Simulation summary

| compound | case | functional | remark | removal energy (at the easiest site found, with any ligands taken from the surface) [eV] |
|---|---|---|---|---|
| H adsorbed on clean Si(111)-2×2 (adatom and rest-atom structure), 11.7 atoms/nm² | removal of one surface atom as SiH2(g), 1.53 nm^2 surface supercell | HSE06//r2SCAN+rVV10 | not checked against measurements; a rebuilt layer, which a real surface needn't reach; an upper bound | 2.73 |
| AlN(10-10), initially unterminated, after 4.3 N/nm² were exchanged for 3 Cl each | removal of one surface atom as AlCl3(g), 0.93 nm^2 surface supercell | HSE06//r2SCAN+rVV10 | not checked against measurements; a rebuilt layer, which a real surface needn't reach; an upper bound | 0.91 |
| rearranged, initially bare monoclinic HfO2(001) surface at an adsorbed HCl coverage of 8.5 nm⁻² | removal of one surface atom as HfCl4(g), 1.05 nm^2 surface supercell | RPBE//r2SCAN+rVV10 | not checked against measurements; a rebuilt layer, which a real surface needn't reach; an upper bound | -0.95 |
| F/Ge(100), coverage 1.6 F nm⁻², adsorbed on the clean p(2×2) buckled-dimer reconstruction | removal of one surface atom as GeF2(g), 1.28 nm^2 surface supercell | rev-vdW-DF2//r2SCAN+rVV10 | not checked against measurements; an upper bound | 2.33 |
| rearranged surface-fluorinated m-ZrO2(-111) slab bearing F, with HF adsorbed at an areal density of 6.0 nm⁻² | removal of one surface atom as ZrF4(g), 1.33 nm^2 surface supercell | rev-vdW-DF2//r2SCAN+rVV10 | not checked against measurements; a rebuilt layer, which a real surface needn't reach; an upper bound | 2.06 |
| bare Al(100) following fluorine adsorption, 12.6 × 10¹⁴ cm⁻² F added | removal of one surface atom as AlF3(g), 1.27 nm^2 surface supercell | rev-vdW-DF2//r2SCAN+rVV10 | not checked against measurements; a rebuilt layer, which a real surface needn't reach; an upper bound | 3.48 |
| hydroxylated wurtzite ZnO(0001) (5.6 bridging OH/nm²) following adsorption of 1.8 HF/nm² | removal of one surface atom as ZnF2(g), 1.08 nm^2 surface supercell | rev-vdW-DF2//r2SCAN+rVV10 | not checked against measurements; a rebuilt layer, which a real surface needn't reach; an upper bound; the polar slab has an unscreened field | 4.24 |
| fluorinated MgO(111), with 13.1 bridging F per nm², after replacing 2.2 O per nm² by 2 F each | removal of one surface atom as MgF2(g), 0.92 nm² cell | HSE06//r2SCAN+rVV10 | not checked against measurements; a rebuilt layer, which a real surface needn't reach; an upper bound | 3.09 |
| hydroxylated anatase TiO2(001) with 4.7 singly coordinated OH per nm², after adsorbing 6.2 HCl per nm² | removal of one surface atom as TiCl4(g), 1.28 nm^2 surface supercell | HSE06//r2SCAN+rVV10 | not checked against measurements; an upper bound | 1.64 |
| Br-substituted a-InGaZnO4 (initially bare, 6.0 O nm⁻² replaced, 2 Br for each) | removal of one surface atom as InBr3(g), 1.16 nm^2 surface supercell | RPBE//r2SCAN+rVV10 | not checked against measurements; a rebuilt layer, which a real surface needn't reach; an upper bound; one patch of a glass that a learned potential made | 1.27 |
| reconstruction of the clean β-phase Ga2O3 (010) face, after HF adsorption (2.9 molecules nm⁻²) | removal of one surface atom as GaF3(g), 1.37 nm^2 surface supercell | r2SCAN+rVV10 | not checked against measurements; a rebuilt layer, which a real surface needn't reach; an upper bound | 5.75 |
| initially bare TiN(100), after replacing 8.4 N per nm² by 3 F each | removal of one surface atom as NF3(g), 0.71 nm² cell | rev-vdW-DF2//r2SCAN+rVV10 | not checked against measurements; a rebuilt layer, which a real surface needn't reach; an upper bound | 16.35 |
| clean (110) surface of InP following HCl adsorption to a coverage of 4.1 molecules/nm² | removal of one surface atom as InCl3(g), 1.47 nm^2 surface supercell | HSE06//r2SCAN+rVV10 | not checked against measurements; an upper bound | 3.60 |
| MoS2 monolayer with Cl on 5.7 S sites per nm² | removal of one surface atom as MoCl5(g), 1.40 nm^2 surface supercell | HSE06//r2SCAN+rVV10 | not checked against measurements; a rebuilt layer, which a real surface needn't reach; an upper bound | 11.35 |
| clean C(100)-(2×1) surface of diamond, with symmetric dimers, after uptake of 7.9 H atoms/nm² | removal of one surface atom as CH4(g), 1.01 nm^2 surface supercell | rev-vdW-DF2//r2SCAN+rVV10 | not checked against measurements; an upper bound; r2SCAN+rVV10's magnetism here may be an artefact | 9.72 |
| originally pristine β-phase Si3N4(10-10) surface that has adsorbed 6.8 HF per square nanometer | removal of one surface atom as SiF4(g), 1.32 nm^2 surface supercell | RPBE//r2SCAN+rVV10 | not checked against measurements; a rebuilt layer, which a real surface needn't reach; an upper bound | 3.97 |
| initially bare W(110), after adsorbing 10.6 O per nm² | removal of one surface atom as WO3(g), 0.85 nm² cell | RPBE//r2SCAN+rVV10 | not checked against measurements; an upper bound | 8.36 |
| bare Cu(110) following bromine adsorption, 2.8 × 10¹⁴ cm⁻² Br added | removal of one surface atom as Cu(g), 0.72 nm^2 surface supercell | rev-vdW-DF2//r2SCAN+rVV10 | not checked against measurements; an upper bound | 3.84 |
| initially bare Si0.5Ge0.5(100), with buckled dimers (p(2×2)), after adsorbing 16.3 F per nm² | removal of one surface atom as SiF4(g), 1.23 nm^2 surface supercell | rev-vdW-DF2//r2SCAN+rVV10 | not checked against measurements; a rebuilt layer, which a real surface needn't reach; an upper bound; one random arrangement of the alloy | 0.86 |
| α-quartz SiO2(0001) with 9.7 geminal silanols per nm², after adsorbing 4.2 HF per nm² | removal of one surface atom as H2O(g), 1.44 nm² cell | r2SCAN+rVV10 | not checked against measurements; a rebuilt layer, which a real surface needn't reach; an upper bound | 0.59 |
| 4H-SiC(0001), with one H on each top Si atom, after replacing 9.2 H per nm² by F | removal of one surface atom as SiF4(g), 0.98 nm^2 surface supercell | RPBE//r2SCAN+rVV10 | not checked against measurements; a rebuilt layer, which a real surface needn't reach; an upper bound; on the hexagonally stacked one of this polytype's two terraces | 7.55 |
| bare Rh(111) following hydrogen adsorption, 16.1 × 10¹⁴ cm⁻² H added | removal of one surface atom as Rh(g), 0.75 nm^2 surface supercell | r2SCAN+rVV10 | not checked against measurements; an upper bound; r2SCAN+rVV10's magnetism here may be an artefact | 7.00 |
| bare Mo(110) following chlorine adsorption, 10.7 × 10¹⁴ cm⁻² Cl added | removal of one surface atom as MoCl(g), 0.84 nm^2 surface supercell | rev-vdW-DF2//r2SCAN+rVV10 | not checked against measurements; an upper bound | 6.68 |
| clean (100) surface of cubic TaN after uptake of 1.3 Cl atoms/nm² | removal of one surface atom as TaCl(g), 0.77 nm^2 surface supercell | r2SCAN+rVV10 | not checked against measurements; an upper bound; the starting surface has a lower form | 8.76 |